Task: estimate the r2SCAN result for In2Au2Ag7 (space group C2/m, No. 12).
Answer: Ag 4d contribution to N(EF) in states per eV per Ag atom 0.045, Au 5d contribution to N(EF) in states per eV per Au atom 0.072, In 5s contribution to N(EF) in states per eV per In atom 0.099 and In 5p contribution to N(EF) in states per eV per In atom 0.55

Task: estimate the r2SCAN+rVV10 result for BiSn4SbTe2 (space group P2/m, No. 10).
Answer: Te 5s contribution to N(EF) in states per eV per Te atom 0.025 and Te 5p contribution to N(EF) in states per eV per Te atom 0.58

Q: What does r2SCAN+rVV10 give for SnInSe2 (space group I4mm, No. 107)?
A: The In 5s contribution to N(EF) in states per eV per In atom is 0.21, the In 5p contribution to N(EF) in states per eV per In atom is 0.10, the Sn 5s contribution to N(EF) in states per eV per Sn atom is 0.16, the Sn 5p contribution to N(EF) in states per eV per Sn atom is 0.15 and the Se 4p contribution to N(EF) in states per eV per Se atom is 0.23.

Q: What does r2SCAN give for Co4La3P4 (space group Immm, No. 71)?
A: The La 5d contribution to N(EF) in states per eV per La atom is 0.56, the La 4f contribution to N(EF) in states per eV per La atom is 0.088, the Co 3d contribution to N(EF) in states per eV per Co atom is 1.05 and the P 3p contribution to N(EF) in states per eV per P atom is 0.30.

Q: What does r2SCAN give for Au6AgHf (space group C2/m, No. 12)?
A: The Hf 5d contribution to N(EF) in states per eV per Hf atom is 1.04, the Ag 4d contribution to N(EF) in states per eV per Ag atom is 0.048 and the Au 5d contribution to N(EF) in states per eV per Au atom is 0.091.

Task: estimate the r2SCAN result for MoV12Si3 (space group Pmmm, No. 47).
Answer: V 3d contribution to N(EF) in states per eV per V atom 1.02, Mo 4d contribution to N(EF) in states per eV per Mo atom 0.22 and Si 3p contribution to N(EF) in states per eV per Si atom 0.11

Task: estimate the r2SCAN result for Cu2Pt6Rh (space group P4_2/mnm, No. 136).
Answer: Rh 4d contribution to N(EF) in states per eV per Rh atom 2.14, Pt 5d contribution to N(EF) in states per eV per Pt atom 0.96 and Cu 3d contribution to N(EF) in states per eV per Cu atom 0.40

Task: estimate the r2SCAN result for Al3Co2Y (space group Imma, No. 74).
Answer: Y 4d contribution to N(EF) in states per eV per Y atom 0.70, Co 3d contribution to N(EF) in states per eV per Co atom 0.69 and Al 3p contribution to N(EF) in states per eV per Al atom 0.24

Task: estimate the r2SCAN+rVV10 result for Nb5S2 (space group I4/mmm, No. 139).
Answer: Nb 4d contribution to N(EF) in states per eV per Nb atom 0.78 and S 3p contribution to N(EF) in states per eV per S atom 0.16

Q: What does r2SCAN+rVV10 give for Ga4Bi3As (space group P-43m)?
A: The Ga 4s contribution to N(EF) in states per eV per Ga atom is 0.004, the Ga 4p contribution to N(EF) in states per eV per Ga atom is 0.014, the Bi 6s contribution to N(EF) in states per eV per Bi atom is 0.00, the Bi 6p contribution to N(EF) in states per eV per Bi atom is 0.048, the As 4s contribution to N(EF) in states per eV per As atom is 0.008 and the As 4p contribution to N(EF) in states per eV per As atom is 0.030.

Q: What does r2SCAN+rVV10 give for CuAg2SbTe4 (space group I-42m, No. 121)?
A: The Ag 4d contribution to N(EF) in states per eV per Ag atom is 0.099, the Cu 3d contribution to N(EF) in states per eV per Cu atom is 0.22, the Sb 5s contribution to N(EF) in states per eV per Sb atom is 0.16, the Sb 5p contribution to N(EF) in states per eV per Sb atom is 0.067, the Te 5s contribution to N(EF) in states per eV per Te atom is 0.008 and the Te 5p contribution to N(EF) in states per eV per Te atom is 0.45.

Task: estimate the r2SCAN result for Mg2Mn3CrS8 (space group C2/m).
Answer: Mn 3d contribution to N(EF) in states per eV per Mn atom 0.31, Cr 3d contribution to N(EF) in states per eV per Cr atom 0.061 and S 3p contribution to N(EF) in states per eV per S atom 0.20

Q: What does r2SCAN+rVV10 give for La4AsSeS2 (space group P2/m)?
A: The La 5d contribution to N(EF) in states per eV per La atom is 0.65, the La 4f contribution to N(EF) in states per eV per La atom is 0.15, the As 4s contribution to N(EF) in states per eV per As atom is 0.001, the As 4p contribution to N(EF) in states per eV per As atom is 0.092, the Se 4p contribution to N(EF) in states per eV per Se atom is 0.064 and the S 3p contribution to N(EF) in states per eV per S atom is 0.048.

Q: What does r2SCAN+rVV10 give for GaLa8Sb5 (space group I-4, No. 82)?
A: The La 5d contribution to N(EF) in states per eV per La atom is 1.47, the La 4f contribution to N(EF) in states per eV per La atom is 0.13, the Ga 4s contribution to N(EF) in states per eV per Ga atom is 0.012, the Ga 4p contribution to N(EF) in states per eV per Ga atom is 0.45, the Sb 5s contribution to N(EF) in states per eV per Sb atom is 0.010 and the Sb 5p contribution to N(EF) in states per eV per Sb atom is 0.13.

Task: estimate the r2SCAN result for Ga3Fe2Ti3 (space group P-62m, No. 189).
Answer: Ti 3d contribution to N(EF) in states per eV per Ti atom 0.61, Fe 3d contribution to N(EF) in states per eV per Fe atom 0.89, Ga 4s contribution to N(EF) in states per eV per Ga atom 0.035 and Ga 4p contribution to N(EF) in states per eV per Ga atom 0.24

Q: What does r2SCAN give for Nb2CSe (space group P63/mmc)?
A: The Nb 4d contribution to N(EF) in states per eV per Nb atom is 0.74, the C 2p contribution to N(EF) in states per eV per C atom is 0.078 and the Se 4p contribution to N(EF) in states per eV per Se atom is 0.12.

Q: What does r2SCAN give for Ni9Mg3GeC2 (space group P-3m1, No. 164)?
A: The Ni 3d contribution to N(EF) in states per eV per Ni atom is 0.29, the Ge 4s contribution to N(EF) in states per eV per Ge atom is 0.002, the Ge 4p contribution to N(EF) in states per eV per Ge atom is 0.23 and the C 2p contribution to N(EF) in states per eV per C atom is 0.16.

Task: estimate the r2SCAN result for InVTi2 (space group P4/mmm, No. 123).
Answer: Ti 3d contribution to N(EF) in states per eV per Ti atom 0.79, V 3d contribution to N(EF) in states per eV per V atom 0.82, In 5s contribution to N(EF) in states per eV per In atom 0.006 and In 5p contribution to N(EF) in states per eV per In atom 0.18

Q: What does r2SCAN+rVV10 give for La5P4O (space group I4)?
A: The La 5d contribution to N(EF) in states per eV per La atom is 0.35, the La 4f contribution to N(EF) in states per eV per La atom is 0.044, the P 3p contribution to N(EF) in states per eV per P atom is 0.063 and the O 2p contribution to N(EF) in states per eV per O atom is 0.030.

Task: estimate the r2SCAN result for In6PdY (space group P4/mmm, No. 123).
Answer: Y 4d contribution to N(EF) in states per eV per Y atom 0.58, Pd 4d contribution to N(EF) in states per eV per Pd atom 0.14, In 5s contribution to N(EF) in states per eV per In atom 0.085 and In 5p contribution to N(EF) in states per eV per In atom 0.16

Task: estimate the r2SCAN result for Pd2Co (space group I4/mmm, No. 139).
Answer: Co 3d contribution to N(EF) in states per eV per Co atom 0.99 and Pd 4d contribution to N(EF) in states per eV per Pd atom 0.36

Q: What does r2SCAN+rVV10 give for BiAlBa2Sb (space group Pmmn, No. 59)?
A: The Ba 5d contribution to N(EF) in states per eV per Ba atom is 0.30, the Al 3p contribution to N(EF) in states per eV per Al atom is 0.45, the Bi 6s contribution to N(EF) in states per eV per Bi atom is 0.030, the Bi 6p contribution to N(EF) in states per eV per Bi atom is 0.17, the Sb 5s contribution to N(EF) in states per eV per Sb atom is 0.002 and the Sb 5p contribution to N(EF) in states per eV per Sb atom is 0.090.

Task: estimate the r2SCAN result for Hf5Ru4Ag (space group P4/mmm).
Answer: Hf 5d contribution to N(EF) in states per eV per Hf atom 0.39, Ru 4d contribution to N(EF) in states per eV per Ru atom 0.14 and Ag 4d contribution to N(EF) in states per eV per Ag atom 0.083

Q: What does r2SCAN give for Al2ZnY (space group Cmcm, No. 63)?
A: The Y 4d contribution to N(EF) in states per eV per Y atom is 0.70, the Zn 3d contribution to N(EF) in states per eV per Zn atom is 0.012 and the Al 3p contribution to N(EF) in states per eV per Al atom is 0.19.

Task: estimate the r2SCAN result for InZnZr6 (space group P4/mmm, No. 123).
Answer: Zr 4d contribution to N(EF) in states per eV per Zr atom 1.07, Zn 3d contribution to N(EF) in states per eV per Zn atom 0.018, In 5s contribution to N(EF) in states per eV per In atom 0.013 and In 5p contribution to N(EF) in states per eV per In atom 0.15

Q: What does r2SCAN give for Ga12NiLu4 (space group Im-3m, No. 229)?
A: The Lu 5d contribution to N(EF) in states per eV per Lu atom is 0.19, the Lu 4f contribution to N(EF) in states per eV per Lu atom is 0.002, the Ni 3d contribution to N(EF) in states per eV per Ni atom is 0.16, the Ga 4s contribution to N(EF) in states per eV per Ga atom is 0.049 and the Ga 4p contribution to N(EF) in states per eV per Ga atom is 0.095.

Task: estimate the r2SCAN result for Ca3Hf2ZrP6 (space group C2/m).
Answer: Ca 3d contribution to N(EF) in states per eV per Ca atom 0.071, Hf 5d contribution to N(EF) in states per eV per Hf atom 0.13, Zr 4d contribution to N(EF) in states per eV per Zr atom 0.17 and P 3p contribution to N(EF) in states per eV per P atom 0.093

Q: What does r2SCAN+rVV10 give for La5SnSb4 (space group I4/m)?
A: The La 5d contribution to N(EF) in states per eV per La atom is 0.31, the La 4f contribution to N(EF) in states per eV per La atom is 0.081, the Sn 5s contribution to N(EF) in states per eV per Sn atom is 0.006, the Sn 5p contribution to N(EF) in states per eV per Sn atom is 1.67, the Sb 5s contribution to N(EF) in states per eV per Sb atom is 0.003 and the Sb 5p contribution to N(EF) in states per eV per Sb atom is 0.27.

Task: estimate the r2SCAN result for CoFeSrP2 (space group I-4m2, No. 119).
Answer: Sr 4d contribution to N(EF) in states per eV per Sr atom 0.30, Fe 3d contribution to N(EF) in states per eV per Fe atom 0.55, Co 3d contribution to N(EF) in states per eV per Co atom 0.34 and P 3p contribution to N(EF) in states per eV per P atom 0.19

Q: What does r2SCAN give for ZnHf3N (space group Cmcm, No. 63)?
A: The Hf 5d contribution to N(EF) in states per eV per Hf atom is 0.85, the Zn 3d contribution to N(EF) in states per eV per Zn atom is 0.035 and the N 2p contribution to N(EF) in states per eV per N atom is 0.048.

Task: estimate the r2SCAN result for filled β-Mn-type Pt2Mo3N.
Answer: Mo 4d contribution to N(EF) in states per eV per Mo atom 0.28, Pt 5d contribution to N(EF) in states per eV per Pt atom 0.16 and N 2p contribution to N(EF) in states per eV per N atom 0.058

Task: estimate the r2SCAN result for PtIrMg2 (space group P4/mmm, No. 123).
Answer: Ir 5d contribution to N(EF) in states per eV per Ir atom 0.52 and Pt 5d contribution to N(EF) in states per eV per Pt atom 0.24